1. SeTeV (space group P3m1): r²SCAN+rVV10 density of states within about 0.2 eV of the Fermi level 0.625 states/eV per atom, spin polarisation near the Fermi level 76.69 %, largest spin moment on one atom 1.495 μB
2. Au5GeZn4 (space group P4/mmm), under an applied pressure of 8 GPa: PBEsol density of states within about 0.2 eV of the Fermi level 0.223 states/eV per atom
3. Pb2V (space group P6222): HSE06 (remark: not the ground state) density of states within about 0.2 eV of the Fermi level 0.415 states/eV per atom, spin polarisation near the Fermi level -1.48 %, largest spin moment on one atom 3.272 μB
4. AgInSr6 (space group I4/mmm), ε = +1.5% along [110], all other strain components zero: PBEsol density of states within about 0.2 eV of the Fermi level 0.947 states/eV per atom, energy relative to the unstrained cell 0.775 meV/atom, uniaxial stress, positive in tension 0.485 GPa
5. Al2Ba3In4 (space group C2/m), under an applied pressure of 1.5 GPa: HISS density of states within about 0.2 eV of the Fermi level 0.357 states/eV per atom
6. S3Sn2Te3Zr (space group P3m1): mBEEF density of states within about 0.2 eV of the Fermi level 0.206 states/eV per atom
7. TiAl7 (space group Fm-3m), +2% biaxial strain in the (001) plane, other dimensions held: OFR2 density of states within about 0.2 eV of the Fermi level 0.654 states/eV per atom, energy relative to the unstrained cell 7.960 meV/atom, mean in-plane stress, positive in tension 4.199 GPa
8. Au4ScSn (space group F-43m): WC density of states within about 0.2 eV of the Fermi level 0.496 states/eV per atom
9. Ca4Ni4Cd (space group C2/m), on the lattice of Ca4Ni4Ga: LDA density of states within about 0.2 eV of the Fermi level 0.508 states/eV per atom
10. D022 NbAl3 (space group I4/mmm), +1.5% shear strain between [100] and [001]: LDA density of states within about 0.2 eV of the Fermi level 0.160 states/eV per atom, mean Fermi velocity 2.941 10⁵ m/s, energy relative to the unstrained cell 1.209 meV/atom, shear stress 1.690 GPa
11. AuHfZn4 (space group P6/mmm): OFR2 density of states within about 0.2 eV of the Fermi level 0.349 states/eV per atom
12. S4Te2Ti3 (space group P-3m1), ε_biax = -0.75% in the (0001) plane: HSE06+D3(BJ) density of states within about 0.2 eV of the Fermi level 0.197 states/eV per atom
13. V5Mn4Cu (space group P4/mmm): vdW-DF-cx density of states within about 0.2 eV of the Fermi level 0.565 states/eV per atom
14. HfNiSi2 (space group Pmn21): BEEF-vdW density of states within about 0.2 eV of the Fermi level 0.292 states/eV per atom
15. AlAsB3N3 (space group Pm): rev-vdW-DF2 density of states within about 0.2 eV of the Fermi level 0.152 states/eV per atom
16. FeMn (space group P-3m1): rSCAN density of states within about 0.2 eV of the Fermi level 1.028 states/eV per atom